{"compound": "cubic LaRh4Y", "space_group": "#216", "method": "r²SCAN", "elastic constant (C11) [GPa]": 203, "elastic constant (C12) [GPa]": 130, "elastic constant (C44) [GPa]": 67.3}
{"compound": "K7Pt4(CN)16·6H2O", "space_group": "P-1", "method": "r²SCAN+rVV10", "elastic constant (C24) [GPa]": -0.4, "elastic constant (C25) [GPa]": -0.9, "elastic constant (C26) [GPa]": 1.9, "elastic constant (C34) [GPa]": 0.4, "elastic constant (C35) [GPa]": -0.7, "elastic constant (C36) [GPa]": 0.7}
{"compound": "orthorhombic Mg2RuY", "space_group": "#63", "method": "r²SCAN", "elastic constant (C44) [GPa]": 32.9, "elastic constant (C55) [GPa]": 55.7, "elastic constant (C66) [GPa]": 35.6}
{"compound": "La2CuGa", "space_group": "Pmmn", "method": "r²SCAN", "elastic constant (C44) [GPa]": 4.0, "elastic constant (C55) [GPa]": 28.4, "elastic constant (C66) [GPa]": 41.4}
{"compound": "monoclinic Ge2Mg2Rh", "space_group": "#12", "method": "r²SCAN", "elastic constant (C11) [GPa]": 145, "elastic constant (C12) [GPa]": 57.2, "elastic constant (C13) [GPa]": 82.3, "elastic constant (C22) [GPa]": 136, "elastic constant (C23) [GPa]": 68.3, "elastic constant (C33) [GPa]": 115}
{"compound": "monoclinic GeSc4SeTe2", "space_group": "#10", "method": "r²SCAN", "elastic constant (C44) [GPa]": 59.1, "elastic constant (C55) [GPa]": 57.9, "elastic constant (C66) [GPa]": 49.0, "elastic constant (C15) [GPa]": -15.7, "elastic constant (C25) [GPa]": 16.4, "elastic constant (C35) [GPa]": 0.0}
{"compound": "CaSi3", "space_group": "I4/mmm", "method": "r²SCAN", "elastic constant (C11) [GPa]": 132, "elastic constant (C12) [GPa]": 29.6, "elastic constant (C13) [GPa]": 26.8, "elastic constant (C33) [GPa]": 119, "elastic constant (C44) [GPa]": 41.9, "elastic constant (C66) [GPa]": 63.1}
{"compound": "monoclinic C7H3CdNO4", "space_group": "#14", "method": "r²SCAN+rVV10", "elastic constant (C46) [GPa]": -5.6}
{"compound": "triclinic Bi4Cs6O9", "space_group": "#2", "method": "r²SCAN", "elastic constant (C24) [GPa]": -0.6, "elastic constant (C25) [GPa]": -0.3, "elastic constant (C26) [GPa]": -0.4, "elastic constant (C34) [GPa]": 3.4, "elastic constant (C35) [GPa]": 2.6, "elastic constant (C36) [GPa]": -0.6}
{"compound": "Nb2MoTe6", "space_group": "C2/m", "method": "r²SCAN+rVV10", "elastic constant (C44) [GPa]": 25.8, "elastic constant (C55) [GPa]": 27.9, "elastic constant (C66) [GPa]": 21.1, "elastic constant (C15) [GPa]": 12.5, "elastic constant (C25) [GPa]": 4.1, "elastic constant (C35) [GPa]": 22.1}
{"compound": "monoclinic MoVW", "space_group": "#12", "method": "r²SCAN", "elastic constant (C11) [GPa]": 455, "elastic constant (C12) [GPa]": 166, "elastic constant (C13) [GPa]": 168, "elastic constant (C22) [GPa]": 395, "elastic constant (C23) [GPa]": 226, "elastic constant (C33) [GPa]": 399}
{"compound": "monoclinic aluminium trichloride", "space_group": "#12", "method": "r²SCAN+rVV10", "elastic constant (C11) [GPa]": 81.6, "elastic constant (C12) [GPa]": 24.2, "elastic constant (C13) [GPa]": 4.2, "elastic constant (C22) [GPa]": 82.8, "elastic constant (C23) [GPa]": 3.7, "elastic constant (C33) [GPa]": 27.5}